[r2SCAN+rVV10, from the Fermi surface] LiIn2S4 in Fd-3m: mean plasma frequency = 1.60 eV
[r²SCAN] C3LiN15Na8 in R3m, no. 160: computed band gap = 3.42 eV
[r²SCAN] AlFeMnSc in F-43m, no. 216: volume = 14.8 Å³/atom
[r²SCAN] Cs3CuSi4 in Pmmn, temperature: 300: lattice thermal conductivity along c at 300 K by the Boltzmann equation in r2SCAN = 1.45 W/(m K)
[r²SCAN] antiperovskite BInSc3 in Pm-3m, no. 221, spin-orbit: if heavy: logarithmic mean energy of the phonons that couple in r2SCAN, with any correction for spin-orbit coupling = 21.7 meV, London penetration depth without defects in r2SCAN, with any correction for spin-orbit coupling = 89 nm, coherence length without defects in r2SCAN, with any correction for spin-orbit coupling = 60 nm, spread of the superconducting gap over the Fermi surface in r2SCAN, with any correction for spin-orbit coupling = 48 %, product of λ and the phonons' mean square energy in r2SCAN, with any correction for spin-orbit coupling = 603 meV²
[HSE06+D3] GeSe2 in C2/c, no. 15: volume = 27.4 Å³/atom
[r2SCAN+rVV10] BeK2Se2 in Ibam, no. 72: volume = 26.2 Å³/atom
[PBEsol against the same mixture relaxed again] Ga2HgO4 in Fd-3m, no. 227, compare: mixture: energy in PBEsol above the mixture of its competing phases = 24 meV per atom